| formula | space group | case | method | electron affinity [eV] |
|---|---|---|---|---|
| Al3AsSb2(11-20) surface | P3m1, trigonal | 10.6 Å film | PBEsol | 4.49 |
| Ga2AlP3(11-20) surface | P3m1, trigonal | 3.9 Å film | PBEsol | 3.81 |